Calculated properties

r²SCAN+D4 run on AgInS₃Zn (Cm, monoclinic) finished: effective mass of electrons = 0.15 mₑ
GGA-PBEsol run on Ba₃MgO₄ (Pm3̄m, cubic) finished: effective mass of electrons = 0.25 mₑ
GGA-PBEsol run on AgCu₂FrSeTe (Cm, monoclinic), 1 + 1 superlattice finished: effective mass of electrons = 0.43 mₑ
MS0 run on Ca₃SeTe₂ (P3̄m1, trigonal) finished: effective mass of electrons = 0.39 mₑ
GGA-PBEsol run on HgLiRbSe₂ (I4̄m2, tetragonal) finished: effective mass of electrons = 0.11 mₑ
r²SCAN run on HgK₂S₂Se₂Si (C2, monoclinic) finished: effective mass of electrons = 0.24 mₑ
BEEF-vdW run on AgCaAsS4 (I-4) finished: effective mass of electrons = 0.38 mₑ
WC run on Mg₃PbSSe₂Te (Cm, monoclinic) finished: effective mass of electrons = 0.39 mₑ
r²SCAN run on BiCd₂GaO₆ (R3, rhombohedral) finished: effective mass of electrons = 0.15 mₑ
LDA run on Cl₄Cs₂I₂Sn (I4/mmm, tetragonal) finished: effective mass of electrons = 0.27 mₑ
r²SCAN run on LiLuSTe (P3m1) (remark: doubtful) finished: effective mass of electrons = 0.74 mₑ
r²SCAN run on AlGaSSe (Pm, monoclinic) finished: effective mass of electrons = 0.53 mₑ
WC run on Bi₂K₂O₅ (P1, triclinic) finished: effective mass of electrons = 2.26 mₑ
r²SCAN run on LiNaRb₂Te₂ (P4̄m2, tetragonal) finished: effective mass of electrons = 0.25 mₑ
GGA-PBEsol run on AlGa₂In₃P₆ (P4̄m2, tetragonal) finished: effective mass of electrons = 0.11 mₑ
HSE06+D3(BJ) run on Hf₂SSe₅Sn (P3m1, trigonal) finished: effective mass of electrons = 0.41 mₑ
vdW-DF-cx run on CdMg₂Te₅Zn₂ (R3m, rhombohedral) finished: effective mass of electrons = 0.10 mₑ
GGA-PBEsol run on NbO₈Sc₂Ta (C2, monoclinic) finished: effective mass of electrons = 2.62 mₑ
r²SCAN+D3(BJ) run on HfO₆Sc₂Zn (R3, rhombohedral) finished: effective mass of electrons = 1.58 mₑ
GGA-PBEsol run on Al4PAs2Sb (P-4m2) finished: effective mass of electrons = 0.29 mₑ
r²SCAN run on AsAuSr₂ (R3̄m, rhombohedral) finished: effective mass of electrons = 0.24 mₑ
AM05 run on lead metaniobate (C2/m, monoclinic) finished: effective mass of electrons = 0.92 mₑ
LMBJ run on AsBCa₃O₃ (P6₃/mmc, hexagonal) finished: effective mass of electrons = 1.20 mₑ
r²SCAN run on AgF₂H (P6₃/mmc, hexagonal) finished: effective mass of electrons = 0.57 mₑ
MVS run on Au₃Se₄Ta (P4̄3m, cubic) finished: effective mass of electrons = 0.35 mₑ
r²SCAN run on Li₂N₂Si (I4/mmm, tetragonal), on the lattice of Li2CN2 finished: effective mass of electrons = 0.32 mₑ
GLLB-SC run on BeCd₂Se₃ (P3m1, trigonal) finished: effective mass of electrons = 0.14 mₑ
rVV10 run on Ge₂SSn₂Te₃ (Pm, monoclinic) finished: effective mass of electrons = 0.22 mₑ
OFR2 run on AlNbO₆Pb₂ (Fm3̄m, cubic) finished: effective mass of electrons = 0.60 mₑ
GGA-PBEsol run on TaIrSi (F-43m) finished: effective mass of electrons = 0.24 mₑ
HSE run on HfLi₂MgSe₄ (P2/m, monoclinic) finished: effective mass of electrons = 0.42 mₑ
BLYP run on Ge₃SeTe₂ (Immm, orthorhombic) (remark: doubtful: the gap is so narrow that the bands may be inverted) finished: effective mass of electrons = 0.09 mₑ